TM predicts that Ba3Cd3SbAs2H3 in R3 has a formation energy of -0.68 eV/atom.

r2SCAN+rVV10 predicts that AgHg2ScSe3S in Cm has a formation energy of -0.68 eV/atom.

r2SCAN+D4 gives CdZn4SeTe4 in R3m a formation energy of -0.57 eV/atom.

DFT (r2SCAN) gives Hg2Cd2Se3Te in P-4m2 a formation energy of -0.48 eV/atom.